SrScPt2Zn in I-4m2 by PET-MAD-S 1.6 (machine-learned potential) (remark: without LO-TO splitting) -> highest optical phonon frequency at Γ 254 cm⁻¹
RhLaNP in #129 by PET-MAD-S 1.6 (machine-learned potential) (remark: without LO-TO splitting) -> highest optical phonon frequency at Γ 794 cm⁻¹
LaCu2P2 in P-3m1 by PET-OMAD-S (machine-learned potential) (remark: without LO-TO splitting) -> highest optical phonon frequency at Γ 344 cm⁻¹
ordered In0.2Ga0.4Al0.4Sb in #8 by PBEsol (remark: without LO-TO splitting) -> highest optical phonon frequency at Γ 312 cm⁻¹
Mo2Nb6Ta in #12 by PET-OMat-S (machine-learned potential) (remark: without LO-TO splitting) -> highest optical phonon frequency at Γ 223 cm⁻¹
NiMnCaP2 in #119 by r2SCAN (remark: doubtful: it relaxed to a cell whose proportions differ from the given one's by over 8%; without LO-TO splitting) -> highest optical phonon frequency at Γ 408 cm⁻¹
RhWV2 in #123 by PBEsol (remark: without LO-TO splitting) -> highest optical phonon frequency at Γ 293 cm⁻¹
Ni3Pd3Co in #44 by EAM (force field) (remark: without LO-TO splitting) -> highest optical phonon frequency at Γ 262 cm⁻¹
BaAu2GaGe in P4/nmm by PET-OMat-S (machine-learned potential) (remark: without LO-TO splitting) -> highest optical phonon frequency at Γ 152 cm⁻¹
Cu8AuNi2 in #12 by EAM (force field) (remark: without LO-TO splitting) -> highest optical phonon frequency at Γ 261 cm⁻¹
Ca3Cu4Si2 in C2/m by PBEsol (remark: without LO-TO splitting) -> highest optical phonon frequency at Γ 330 cm⁻¹
Ca2Pd3Sb2 in C2/m by PBEsol (remark: without LO-TO splitting) -> highest optical phonon frequency at Γ 220 cm⁻¹